First-principles data

When mobile holes (h⁺) in ordered Cd0.5Zn0.5Se (space group #156) is calculated with r²SCAN+SOC, the (S²σ/τ)_max at T = 300 K subject to abs(S) ≥ 100 μV/K is 4.5 ×10¹⁰ W/(m K² s).
We ran r²SCAN+U on V2O3F (space group #74) and found that its total magnetic moment per atom is 0.50 μB per atom.